{"formula": "Ag7In6", "sg": "R-3m", "xc": "HSE12", "remark": "doubtful", "density of states within about 0.4 eV of the Fermi energy [states/eV per atom]": 0.289}
{"formula": "MoP2", "sg": "Cmc21", "case": "In substituting for Mo, 8.33% In", "xc": "MN15-L", "density of states within about 0.4 eV of the Fermi energy [states/eV per atom]": 0.215}
{"formula": "NbWMo2", "sg": "F-43m", "xc": "DFT (PBEsol)", "remark": "doubtful", "density of states within about 0.4 eV of the Fermi energy [states/eV per atom]": 0.505}
{"formula": "Au2CuZn4", "sg": "R-3m", "xc": "r2SCAN+SOC", "remark": "doubtful", "density of states within about 0.4 eV of the Fermi energy [states/eV per atom]": 0.244}
{"formula": "NbWTe4", "sg": "P-3m1", "case": "neutral vacancy on the W sublattice, cell size N_atoms = 48", "xc": "rev-vdW-DF2", "remark": "doubtful: the cells may differ in a second way, such as a distortion that only some of them made, so their differences needn't come from the stated change", "density of states within about 0.4 eV of the Fermi energy [states/eV per atom]": 0.616}
{"formula": "Ba3AlGaGeSi", "sg": "Cc", "xc": "r2SCAN meta-GGA", "density of states within about 0.4 eV of the Fermi energy [states/eV per atom]": 0.395, "mixing enthalpy with respect to C2/c Ba3Al2GeSi and C2/c Ba3Ga2GeSi [meV atom⁻¹]": -2.973}
{"formula": "Tl2PdCuF6", "sg": "I4/mmm", "case": "neutral F interstitial, 30-atom cell", "xc": "DFT (PBEsol)", "remark": "doubtful: the average over energy may be far from the value at the Fermi level itself, and can even change the other way", "density of states within about 0.4 eV of the Fermi energy [states/eV per atom]": 0.332}
{"formula": "Zr15TaHg16", "sg": "I4/mmm", "xc": "DFT (PBEsol)", "density of states within about 0.4 eV of the Fermi energy [states/eV per atom]": 0.904}
{"formula": "Zn3Al", "sg": "P4/mmm", "case": "neutral vacancy on the Zn sublattice (next to 4 Al and 8 Zn), cell size N_atoms = 32", "xc": "HSE06 hybrid DFT", "remark": "doubtful", "density of states within about 0.4 eV of the Fermi energy [states/eV per atom]": 0.246}
{"formula": "Ta2GaC MAX phase", "case": "substitutional W impurity at the Ta site, substitution level 1/16", "xc": "r2SCAN+rVV10", "density of states within about 0.4 eV of the Fermi energy [states/eV per atom]": 0.342}
{"formula": "Ba2Zn4Ga3Ge", "sg": "C222", "xc": "DFT-LDA", "density of states within about 0.4 eV of the Fermi energy [states/eV per atom]": 0.450}
{"formula": "CaLaPt2Ni6B2", "sg": "P6/mmm", "case": "neutral vacancy on the B sublattice, cell size N_atoms = 36", "xc": "HSE06 hybrid DFT", "density of states within about 0.4 eV of the Fermi energy [states/eV per atom]": 0.299}
{"formula": "HfV6P4", "sg": "P-6m2", "case": "neutral Hf antisite on the vanadium site (4-fold site), cell size N_atoms = 33", "xc": "r2SCAN meta-GGA", "density of states within about 0.4 eV of the Fermi energy [states/eV per atom]": 0.767}
{"formula": "Ta2RuSi2", "sg": "C2/m", "case": "substitutional Nb impurity at the Ta site (10-fold site), substitution level 1/12", "xc": "DFT (PBEsol)", "density of states within about 0.4 eV of the Fermi energy [states/eV per atom]": 0.470}
{"formula": "Ti6NO", "sg": "P-31c", "xc": "r2SCAN meta-GGA", "density of states within about 0.4 eV of the Fermi energy [states/eV per atom]": 0.607}
{"formula": "PdIn", "sg": "Pm-3m", "case": "substitutional Fe impurity at the Pd site, 25% Fe-doped", "xc": "DFT-LDA", "density of states within about 0.4 eV of the Fermi energy [states/eV per atom]": 0.343, "degree of spin polarisation around E_F [%]": 7.03, "net magnetic moment of the simulation cell (spin only) [μ_B]": 1.806, "maximum spin magnetic moment on a single atom [μ_B]": 1.925}